{"formula": "bare silicon (001) wafer surface, 2×1 reconstructed", "case": "reaction C2H2(g) → C2H2* (addition to dangling bonds; one C atom bonds to each site) at neighbouring atoms of two dimers in one row (bare Ge and bare Ge), 2.36 nm² simulation cell", "xc": "r²SCAN+rVV10", "TS bond distance C-Ge, shorter of the two bonds formed in the reaction [Å]": 2.17, "distance between C and Ge at the transition state, the longer of two bonds the reaction forms [Å]": 3.17, "lower bound on the TS imaginary frequency [cm-1]": 128}